Simulation summary

Ni3Sn in P63/mmc, at 4 GPa; r2SCAN meta-GGA; change in cell volume -2.028 %